First-principles data

Compound, Case, Functional, Remark, Absolute IR intensity A per cell (E-field perpendicular to the surface) [km/mol]
OH-terminated α-cristobalite SiO2(101) with 4.9 single Si-OH groups per nm², "band of the C-C stretch of CH2 bonded to C and Si (mixed with the C-C stretch of CH3 bonded to C; one mode per cell) at the reacting site after the step O-H* + Si(nPr)(OMe)3 → O-Si(nPr)(OMe)2* + MeOH, simulation cell of 1.6 nm²", DFT (PBEsol), not checked against measurements; the product may have lower forms, 0.1